Computed values

Crystal, System, Functional, Remark, Result
free-standing (100) slab of polar orthorhombic (Pca21) Hf0.5Zr0.5O2 with 6 cation layers, "polar direction c, Hf/Zr/Hf/Zr plane sequence, each surface loses 2 O per 26 Å² cell and gains 2 F per O lost", one-shot HSE06 on r²SCAN+rVV10 orbitals and geometries, not checked against measurements; the bare film is only metastable, "energy of the exchange reaction between the bare film and HF, evolving H2O, per O replaced by 2 F (negative if exothermic) -2.021 eV; IP − IP_bare (each from the bulk valence band edge and averaged over both faces) 1.52 eV"
freestanding (100)-oriented antipolar Pbca ZrO2 thin film with a thickness of 6 cation layers, "1 adsorbed HCl per face per 27 Å² surface unit cell, indices based on a 10.1 × 5.3 × 5.1 Å unit cell", r²SCAN on r²SCAN+rVV10 geometries, not checked against measurements; the bare film is only metastable, "integral adsorption energy per HCl, starting from the uncovered film (negative for exothermic uptake) -1.980 eV"
free-standing (101) slab of polar orthorhombic (Pca21) HfO2 with 8 cation layers, "polar c axis, coverage of 3 HF per 36 Å² on each face", one-shot HSE06 on r²SCAN+rVV10 orbitals and geometries, not checked against measurements; includes the effect of the field from its faces' net charge; the bare film is only metastable; it may have no barrier to the lower form; only metastable, "integral adsorption energy per HF, starting from the uncovered film (negative for exothermic uptake) -1.927 eV"